Simulation summary

compound  space group  case  method  remark  result
In₃Al₃PAs₅  R3  neutral P-on-Al antisite (P(Al)) (site 2 of 3), 24 atoms per supercell, pure elements as reference  LDA  doubtful: it includes the strain energy of another functional's geometry  ΔEf 2.47 eV
Rh₂Pd₇  P3̄1m  -  PET-MAD-S 1.6 (machine-learned potential)  -  Hill-averaged shear modulus GH 58.18 GPa; E_VRH 159.4 GPa; C11 300.6 GPa; C12 166.2 GPa; C13 144.5 GPa; C33 331.8 GPa
Mo12IrNiAl2  Pmm2  neutral Al vacancy (site 1 of 2), 32-atom cell, from the pure elements  HSE06  doubtful: it includes the strain energy of another functional's geometry  ΔEf 4.38 eV
KBaSb  P63/mmc  (10-10) surface, 10.3 Å film  PBEsol  -  specific surface energy 0.80 J/m^2
ReOCl₄  I4  N replacing O (N(O)), 1/5 substitution  evGW0@r²SCAN  doubtful  computed widest gap in the density of states around EF 1.616 eV; computed HOMO-LUMO energy gap ΔEHL 1.616 eV
ordered Mg₀.₅Cd₀.₅S₀.₅Se₀.₅(112̄0) surface  P3m1  6.3 Å thick film  r2SCAN  -  E_vac − E_CBM 3.49 eV
NaBC  P-6m2  Ga substituting for B, 1 in 12  r2SCAN  -  computed widest gap in the density of states around EF 0.633 eV; computed HOMO-LUMO energy gap ΔEHL 0.633 eV
Hf3TaN4  Pmm2  neutral C interstitial, 32-atom cell, from the pure elements  MS-B86bl  doubtful: it includes the strain energy of another functional's geometry  ΔEf 4.13 eV
Mg₃Y₂Sc(110) surface  P4/mmm  10.4 Å thick film  LDA  doubtful: it includes the strain energy of another functional's geometry  specific surface energy 1.17 J/m^2
Pt₃Pd₂(110) surface  I4/mmm  3.9 Å thick film  EAM (force field)  -  specific surface energy 2.17 J/m^2
Mg₉Si₅  P6₃/m  Bi replacing Mg (Bi(Mg)) (11-fold site), 1/18 substitution  PET-OMat-S (machine-learned potential)  -  substitution energy 1.04 eV
Mg₂Cd₄Te₃Se₃  P1  -  r²SCAN0  -  computed energy band gap 2.85 eV
Pt3Ag2  P-3m1  (10-10) surface, 9.5 Å film  PBEsol  -  specific surface energy 1.92 J/m^2
BaPdSbO₆  P312  neutral missing O atom (V(O)), 27-atom supercell  TM  -  DOS near EF (about ±0.4 eV) 0.525 states/eV per atom
Ti₅C₄O(001) surface  Immm  7.6 Å thick film  HSEsol  -  DOS near EF (about ±0.2 eV) 0.162 states/eV per atom
Hf₃Pt₂S₃Se₇  P3m1  neutral missing Pt atom (V(Pt)) (next to 6 S), 45-atom supercell  rev-vdW-DF2  -  DOS near EF (about ±0.4 eV) 0.327 states/eV per atom